{"formula": "low-density a-InGaZnO4 (ρ = 5.24 g/cm³)", "case": "Ga atom (neighbours O at 1.96, 1.97, 2.00 and 2.01 Å; H at 1.58 Å; nearest metal Zn at 2.93 Å; 1.58 Å from the defect) at interstitial H (charge -1; as H on metal; nearest metals Ga at 1.6 Å, In at 2.7 Å, Ga at 2.7 Å, Ga at 2.9 Å and Zn at 2.9 Å)", "xc": "r²SCAN", "remark": "such values missed their lab check; a learned potential made the glass; usually not the lowest form at this charge", "gallium-71 quadrupolar coupling C_Q [MHz]": -29.6, "asymmetry parameter η of the electric field gradient tensor": 0.74}